Computed values

With r2SCAN meta-GGA, we obtain for Ba3RuO6 in P21/c, #14 an energy gain of the lowest magnetic state found (collinear or noncollinear) over the trial's own order of 0.0 meV per magnetic atom, an energy lowering due to spin noncollinearity with the structure frozen of 0.0 meV per magnetic atom, a noncollinear (NCL) energy gain ΔE vs. the lowest collinear (CL) state of 0.0 meV per magnetic atom, a stabilisation energy of non-coplanar magnetic order with respect to the lowest-energy planar or collinear order of 0.0 meV per magnetic atom, an energy of the FM state above the lowest magnetic order (collinear or noncollinear) of 1 meV per magnetic atom and a μ₀M (noncollinearity allowed) of 0.00 T. With r2SCAN+U, we obtain for CuFeRh2O5 in Cmc21 an energy gain of the lowest magnetic state found (collinear or noncollinear) over the trial's own order of 6.2 meV per magnetic atom, an energy lowering due to spin noncollinearity with the structure frozen of 2.0 meV per magnetic atom, a noncollinear (NCL) energy gain ΔE vs. the lowest collinear (CL) state of 6.2 meV per magnetic atom and an energy of the FM state above the lowest magnetic order (collinear or noncollinear) of 169 meV per magnetic atom. With r2SCAN+U, we obtain for Mn5Ga2O8 in I-42m, #121 an energy gain of the lowest magnetic state found (collinear or noncollinear) over the trial's own order of 8.7 meV per magnetic atom, an energy lowering due to spin noncollinearity with the structure frozen of 9.5 meV per magnetic atom, an angle between moments on the nearest non-collinearly aligned neighbours of 131 °, a noncollinear (NCL) energy gain ΔE vs. the lowest collinear (CL) state of 8.7 meV per magnetic atom, a stabilisation energy of non-coplanar magnetic order with respect to the lowest-energy planar or collinear order of 0.0 meV per magnetic atom and an energy of the FM state above the lowest magnetic order (collinear or noncollinear) of 141 meV per magnetic atom. Calculations on ordered Ba1.5Sr0.5TaMoO6 in Pn-3m, #224 with r2SCAN meta-GGA yield an energy gain of the lowest magnetic state found (collinear or noncollinear) over the trial's own order of 10.0 meV per magnetic atom, an energy lowering due to spin noncollinearity with the structure frozen of 0.0 meV per magnetic atom, a noncollinear (NCL) energy gain ΔE vs. the lowest collinear (CL) state of 0.0 meV per magnetic atom, a stabilisation energy of non-coplanar magnetic order with respect to the lowest-energy planar or collinear order of 0.0 meV per magnetic atom, an energy of the FM state above the lowest magnetic order (collinear or noncollinear) of 145 meV per magnetic atom and a μ₀M (noncollinearity allowed) of 0.00 T. With r2SCAN+U, we obtain for CaCu3Re4O12 in Im-3, #204 an energy gain of the lowest magnetic state found (collinear or noncollinear) over the trial's own order of 0.0 meV per magnetic atom, an energy lowering due to spin noncollinearity with the structure frozen of 0.0 meV per magnetic atom, a noncollinear (NCL) energy gain ΔE vs. the lowest collinear (CL) state of 0.0 meV per magnetic atom, a stabilisation energy of non-coplanar magnetic order with respect to the lowest-energy planar or collinear order of 0.0 meV per magnetic atom, an energy of the FM state above the lowest magnetic order (collinear or noncollinear) of 152 meV per magnetic atom and a μ₀M (noncollinearity allowed) of 0.00 T. Calculations on Fe3Sc2GaO9 in P-3c1, #165 with r2SCAN+U yield an energy gain of the lowest magnetic state found (collinear or noncollinear) over the trial's own order of 15.5 meV per magnetic atom, an energy lowering due to spin noncollinearity with the structure frozen of 19.6 meV per magnetic atom, an angle between moments on the nearest non-collinearly aligned neighbours of 120 °, a noncollinear (NCL) energy gain ΔE vs. the lowest collinear (CL) state of 15.5 meV per magnetic atom, a stabilisation energy of non-coplanar magnetic order with respect to the lowest-energy planar or collinear order of 0.0 meV per magnetic atom and an energy of the FM state above the lowest magnetic order (collinear or noncollinear) of 222 meV per magnetic atom. Calculations on La5Ta2O12 in C2/m, #12 with r2SCAN meta-GGA yield an energy gain of the lowest magnetic state found (collinear or noncollinear) over the trial's own order of 0.0 meV per magnetic atom, an energy lowering due to spin noncollinearity with the structure frozen of 0.0 meV per magnetic atom, a noncollinear (NCL) energy gain ΔE vs. the lowest collinear (CL) state of 0.0 meV per magnetic atom, a stabilisation energy of non-coplanar magnetic order with respect to the lowest-energy planar or collinear order of 0.0 meV per magnetic atom, an energy of the FM state above the lowest magnetic order (collinear or noncollinear) of 9 meV per magnetic atom and a μ₀M (noncollinearity allowed) of 0.00 T. Calculations on Fe4Mo2O9 in P-1 with r2SCAN+U yield an energy gain of the lowest magnetic state found (collinear or noncollinear) over the trial's own order of 10.0 meV per magnetic atom, an energy lowering due to spin noncollinearity with the structure frozen of 6.9 meV per magnetic atom, a noncollinear (NCL) energy gain ΔE vs. the lowest collinear (CL) state of 10.0 meV per magnetic atom and an energy of the FM state above the lowest magnetic order (collinear or noncollinear) of 263 meV per magnetic atom. Calculations on MnFeSc2O6 in P31m, #157 with r2SCAN+U yield an energy gain of the lowest magnetic state found (collinear or noncollinear) over the trial's own order of 11.4 meV per magnetic atom, an energy lowering due to spin noncollinearity with the structure frozen of 12.6 meV per magnetic atom, an angle between moments on the nearest non-collinearly aligned neighbours of 120 °, a noncollinear (NCL) energy gain ΔE vs. the lowest collinear (CL) state of 11.4 meV per magnetic atom, a stabilisation energy of non-coplanar magnetic order with respect to the lowest-energy planar or collinear order of 0.0 meV per magnetic atom and an energy of the FM state above the lowest magnetic order (collinear or noncollinear) of 126 meV per magnetic atom. Calculations on YMn2ScO6 in P31m, #157 with r2SCAN meta-GGA yield an energy gain of the lowest magnetic state found (collinear or noncollinear) over the trial's own order of 8.2 meV per magnetic atom, an energy lowering due to spin noncollinearity with the structure frozen of 8.4 meV per magnetic atom, an angle between moments on the nearest non-collinearly aligned neighbours of 120 °, a noncollinear (NCL) energy gain ΔE vs. the lowest collinear (CL) state of 8.2 meV per magnetic atom, a stabilisation energy of non-coplanar magnetic order with respect to the lowest-energy planar or collinear order of 0.0 meV per magnetic atom and an energy of the FM state above the lowest magnetic order (collinear or noncollinear) of 76 meV per magnetic atom. Calculations on Lu2CuO4 in I4/mmm, #139 with r2SCAN+U yield an energy gain of the lowest magnetic state found (collinear or noncollinear) over the trial's own order of 0.0 meV per magnetic atom, an energy lowering due to spin noncollinearity with the structure frozen of 0.0 meV per magnetic atom, a noncollinear (NCL) energy gain ΔE vs. the lowest collinear (CL) state of 0.0 meV per magnetic atom, a stabilisation energy of non-coplanar magnetic order with respect to the lowest-energy planar or collinear order of 0.0 meV per magnetic atom, an energy of the FM state above the lowest magnetic order (collinear or noncollinear) of 176 meV per magnetic atom and a μ₀M (noncollinearity allowed) of 0.00 T. Calculations on MnPdF4 in R-3, #148 with r2SCAN+U yield an energy gain of the lowest magnetic state found (collinear or noncollinear) over the trial's own order of 0.7 meV per magnetic atom, an energy lowering due to spin noncollinearity with the structure frozen of 0.5 meV per magnetic atom, a noncollinear (NCL) energy gain ΔE vs. the lowest collinear (CL) state of 0.0 meV per magnetic atom, a stabilisation energy of non-coplanar magnetic order with respect to the lowest-energy planar or collinear order of 0.0 meV per magnetic atom, an energy of the FM state above the lowest magnetic order (collinear or noncollinear) of 57 meV per magnetic atom and a μ₀M (noncollinearity allowed) of 0.37 T. With r2SCAN+U+rVV10, we obtain for Mn7SF12 in P1, #1 an energy gain of the lowest magnetic state found (collinear or noncollinear) over the trial's own order of 4.7 meV per magnetic atom, an energy lowering due to spin noncollinearity with the structure frozen of 0.0 meV per magnetic atom, a noncollinear (NCL) energy gain ΔE vs. the lowest collinear (CL) state of 0.0 meV per magnetic atom, a stabilisation energy of non-coplanar magnetic order with respect to the lowest-energy planar or collinear order of 0.0 meV per magnetic atom, an energy of the FM state above the lowest magnetic order (collinear or noncollinear) of 20 meV per magnetic atom and a μ₀M (noncollinearity allowed) of 0.21 T. Calculations on Cu3MnO4 in P-43m, #215 with r2SCAN+U yield an energy gain of the lowest magnetic state found (collinear or noncollinear) over the trial's own order of 0.0 meV per magnetic atom, an energy lowering due to spin noncollinearity with the structure frozen of 0.0 meV per magnetic atom, a noncollinear (NCL) energy gain ΔE vs. the lowest collinear (CL) state of 0.0 meV per magnetic atom, a stabilisation energy of non-coplanar magnetic order with respect to the lowest-energy planar or collinear order of 0.0 meV per magnetic atom, an energy of the FM state above the lowest magnetic order (collinear or noncollinear) of 0.0 meV per magnetic atom and a μ₀M (noncollinearity allowed) of 0.25 T. Calculations on AgFe2SnC2O4F12 in C2/m, #12 with r2SCAN+rVV10 yield an energy gain of the lowest magnetic state found (collinear or noncollinear) over the trial's own order of 0.7 meV per magnetic atom, an energy lowering due to spin noncollinearity with the structure frozen of 0.0 meV per magnetic atom, a noncollinear (NCL) energy gain ΔE vs. the lowest collinear (CL) state of 0.0 meV per magnetic atom, a stabilisation energy of non-coplanar magnetic order with respect to the lowest-energy planar or collinear order of 0.0 meV per magnetic atom, a μ₀M (noncollinearity allowed) of 0.00 T and a net magnetisation per magnetic atom with non-collinear spins allowed of 0.00 μB. Calculations on CuMoO2 in R-3m with r2SCAN+U yield an energy gain of the lowest magnetic state found (collinear or noncollinear) over the trial's own order of 0.0 meV per magnetic atom, an energy lowering due to spin noncollinearity with the structure frozen of 5.1 meV per magnetic atom, a noncollinear (NCL) energy gain ΔE vs. the lowest collinear (CL) state of 0.0 meV per magnetic atom, a stabilisation energy of non-coplanar magnetic order with respect to the lowest-energy planar or collinear order of 0.0 meV per magnetic atom, an energy of the FM state above the lowest magnetic order (collinear or noncollinear) of 38 meV per magnetic atom and a μ₀M (noncollinearity allowed) of 0.00 T. With r2SCAN+U, we obtain for Cu3CdTc4O12 in Im-3, #204 an energy gain of the lowest magnetic state found (collinear or noncollinear) over the trial's own order of 10.3 meV per magnetic atom, an energy lowering due to spin noncollinearity with the structure frozen of 14.4 meV per magnetic atom, an angle between moments on the nearest non-collinearly aligned neighbours of 113 °, a noncollinear (NCL) energy gain ΔE vs. the lowest collinear (CL) state of 10.3 meV per magnetic atom, a stabilisation energy of non-coplanar magnetic order with respect to the lowest-energy planar or collinear order of 0.0 meV per magnetic atom and a μ₀M (noncollinearity allowed) of 0.09 T. Calculations on Fe4Mo3O15 in P3, #143 with r2SCAN+U yield an energy gain of the lowest magnetic state found (collinear or noncollinear) over the trial's own order of 8.8 meV per magnetic atom, an energy lowering due to spin noncollinearity with the structure frozen of 11.3 meV per magnetic atom, a noncollinear (NCL) energy gain ΔE vs. the lowest collinear (CL) state of 7.9 meV per magnetic atom, a stabilisation energy of non-coplanar magnetic order with respect to the lowest-energy planar or collinear order of 0.0 meV per magnetic atom and an energy of the FM state above the lowest magnetic order (collinear or noncollinear) of 149 meV per magnetic atom. Calculations on Li4Mn8Fe3AlO16 in Pmmm, #47 with r2SCAN+U yield an energy gain of the lowest magnetic state found (collinear or noncollinear) over the trial's own order of 0.0 meV per magnetic atom, an energy lowering due to spin noncollinearity with the structure frozen of 0.0 meV per magnetic atom, a noncollinear (NCL) energy gain ΔE vs. the lowest collinear (CL) state of 0.0 meV per magnetic atom, a stabilisation energy of non-coplanar magnetic order with respect to the lowest-energy planar or collinear order of 0.0 meV per magnetic atom, an energy of the FM state above the lowest magnetic order (collinear or noncollinear) of 46 meV per magnetic atom and a μ₀M (noncollinearity allowed) of 0.11 T. With r2SCAN+U, we obtain for NaMnNbO3 in P3m1, #156 an energy gain of the lowest magnetic state found (collinear or noncollinear) over the trial's own order of 21.6 meV per magnetic atom, an energy lowering due to spin noncollinearity with the structure frozen of 31.5 meV per magnetic atom, an angle between moments on the nearest non-collinearly aligned neighbours of 120 °, a noncollinear (NCL) energy gain ΔE vs. the lowest collinear (CL) state of 21.6 meV per magnetic atom, a stabilisation energy of non-coplanar magnetic order with respect to the lowest-energy planar or collinear order of 0.0 meV per magnetic atom and an energy of the FM state above the lowest magnetic order (collinear or noncollinear) of 255 meV per magnetic atom. With r2SCAN+rVV10, we obtain for Ag2FeSbC2O4F12 in Cm an energy gain of the lowest magnetic state found (collinear or noncollinear) over the trial's own order of 0.0 meV per magnetic atom, an energy lowering due to spin noncollinearity with the structure frozen of 0.0 meV per magnetic atom, a noncollinear (NCL) energy gain ΔE vs. the lowest collinear (CL) state of 0.0 meV per magnetic atom, a stabilisation energy of non-coplanar magnetic order with respect to the lowest-energy planar or collinear order of 0.0 meV per magnetic atom, an energy of the FM state above the lowest magnetic order (collinear or noncollinear) of 0.0 meV per magnetic atom and a μ₀M (noncollinearity allowed) of 0.17 T. With r2SCAN+U, we obtain for KSrTiOsO6 in F-43m, #216 an energy gain of the lowest magnetic state found (collinear or noncollinear) over the trial's own order of 14.2 meV per magnetic atom, an energy lowering due to spin noncollinearity with the structure frozen of 0.0 meV per magnetic atom, a noncollinear (NCL) energy gain ΔE vs. the lowest collinear (CL) state of 0.0 meV per magnetic atom, a stabilisation energy of non-coplanar magnetic order with respect to the lowest-energy planar or collinear order of 0.0 meV per magnetic atom, an energy of the FM state above the lowest magnetic order (collinear or noncollinear) of 198 meV per magnetic atom and a μ₀M (noncollinearity allowed) of 0.00 T. With r2SCAN+U, we obtain for SrLaMnSbO6 in Pc, #7 an energy gain of the lowest magnetic state found (collinear or noncollinear) over the trial's own order of 0.0 meV per magnetic atom, an energy lowering due to spin noncollinearity with the structure frozen of 0.0 meV per magnetic atom, a noncollinear (NCL) energy gain ΔE vs. the lowest collinear (CL) state of 0.0 meV per magnetic atom, a stabilisation energy of non-coplanar magnetic order with respect to the lowest-energy planar or collinear order of 0.0 meV per magnetic atom, an energy of the FM state above the lowest magnetic order (collinear or noncollinear) of 14 meV per magnetic atom and a μ₀M (noncollinearity allowed) of 0.00 T. With r2SCAN+U, we obtain for FeRhO3 in P63/mmc, #194 an energy gain of the lowest magnetic state found (collinear or noncollinear) over the trial's own order of 17.7 meV per magnetic atom, an energy lowering due to spin noncollinearity with the structure frozen of 22.7 meV per magnetic atom, an angle between moments on the nearest non-collinearly aligned neighbours of 120 °, a noncollinear (NCL) energy gain ΔE vs. the lowest collinear (CL) state of 17.7 meV per magnetic atom, a stabilisation energy of non-coplanar magnetic order with respect to the lowest-energy planar or collinear order of 0.0 meV per magnetic atom and an energy of the FM state above the lowest magnetic order (collinear or noncollinear) of 281 meV per magnetic atom.